Computed values

Calculations on Nd2TiO2N2 [P4_2/ncm] (without spin polarization) with r2SCAN yield a volume of 13.7 Å³/atom.